| Crystal | Symmetry | Case | Functional | Result |
|---|---|---|---|---|
| Pb4HgSTe4 | R3m | - | PBEsol | formation energy -0.32 eV per atom |
| GeSn6C | P3m1 | +1.2% biaxial strain in the (0001) plane | HSE03 | volume 29.1 Å³ per atom |
| CdI2-type TiTe2 | - | under +4.5% shear between [1-100] and [0001] | HSE06+D3(BJ) | density of states within about 0.2 eV of the Fermi level 0.318 states/eV per atom; mean Fermi velocity 5.419 10⁵ m/s; energy relative to the unstrained cell 5.101 meV/atom; shear stress 1.397 GPa |
| tetragonal Pd5GeSi4 | P4/mmm, tetragonal | in the Ru5GeSi4 lattice | PBEsol | resistivity at 300 K 11.7 μΩ cm |